DFT results

Compound & System & Theory & Remark & Core-level C 1s binding energy (from the vacuum level of the adsorbate-free surface, calibrated to one measured line) [eV] \\
\hline
hydroxylated monoclinic HfO2(001), with 7.6 bridging OH per nm² & C atom (bonded to 3 H and C; one of 2 alike) of intact adsorbed iPrOH, coverage 0.95 per nm² & r2SCAN ΔSCF on r2SCAN+rVV10 geometries & its lab check passed, but had no case like this & 290.49 \\
α-Al2O3 with a hydroxylated (1-102) facet carrying terminal OH at 4.1 nm⁻² and bridged OH at 4.1 nm⁻² & C atom (bonded to 3 H and C) of intact adsorbed EtSH, coverage 0.82 per nm² & PBEsol ΔSCF on r2SCAN+rVV10 geometries & its lab check passed, but had no case like this; at best metastable, as a reacted form is lower & 290.09 \\
hydroxylated wurtzite ZnO(10-10), with 3.0 terminal OH, 3.0 bridging OH and 3.0 H2O per nm² & C atom (in C2H3O2; bonded to 3 H and C) of reacted acetic acid (split into C2H3O2 (on Zn) and H (on O)), coverage 0.75 per nm² & r2SCAN ΔSCF on r2SCAN+rVV10 geometries & other products may be lower & 290.16 \\
amorphous SiO2 surface with OH at an areal density of 4.1 nm⁻² & C atom (in a molecule with no bond to the surface; bonded to 2 H, N and C; one of 2 alike) of intact adsorbed HNEt2, coverage 0.69 per nm² & HSE06 ΔSCF on r2SCAN+rVV10 geometries & its lab check passed, but had no case like this; one small patch, and a learned potential made the glass; the surface is metastable, as it has a lower form; at best metastable, as a reacted form is lower & 291.16 \\
OH-terminated anatase TiO2(001) (4.7 terminal OH nm⁻²) & C atom (bonded to 3 H and N; 2.0 Å above the adsorbate-free surface's top heavy atom; one of 2 alike) of intact adsorbed HfCp(NMe2)3, coverage 0.78 per nm² & HSE06 ΔSCF on r2SCAN+rVV10 geometries & its lab check passed, but had no case like this; the real surface's full reconstruction is left out; at best metastable, as a reacted form is lower & 290.31 \\
bare Ge(100) p(2×2) surface with tilted dimers & C atom (in C8H13Pt; bonded to 3 H and Pt; one of 2 alike) of reacted Pt(MeCp)Me3 (split into C8H13Pt (on Ge) and CH3 (on Ge)), coverage 0.78 per nm² & HSE06 ΔSCF on r2SCAN+rVV10 geometries & its lab check passed, but had no case like this; other products may be lower & 288.66 \\
β-Si3N4 (0001) facet functionalized with NH2 at 6.0/nm² and NH at 6.0/nm² & C atom (in a molecule with no bond to the surface; bonded to 2 H, O and C; one of 3 alike) of intact adsorbed (3-aminopropyl)triethoxysilane, coverage 0.67 per nm² & PBEsol ΔSCF on r2SCAN+rVV10 geometries & its lab check passed, but had no case like this & 291.02 \\
clean monoclinic ZrO2(-111) surface & C atom (in C2H6ClSi; bonded to 3 H and Si; one of 2 alike) of reacted SiMe2Cl2 (split into C2H6ClSi (on O and Zr) and Cl (on Zr)), coverage 0.75 per nm² & r2SCAN ΔSCF on r2SCAN+rVV10 geometries & its lab check passed, but had no case like this; other products may be lower & 289.59 \\